Computed values

According to r²SCAN+rVV10, Sr3BiP in Pnma (at 300 K) has a frequency below which heat is carried in 100 nm grains (50%) of 59 cm-1 and a frequency below which heat is carried in 100 nm grains (90%) of 153 cm-1.
According to r2SCAN meta-GGA, monoclinic B8O in Pm, #6 (temp. 300 K) has a frequency below which heat is carried in 100 nm grains (50%) of 232 cm-1 and a frequency below which heat is carried in 100 nm grains (90%) of 435 cm-1.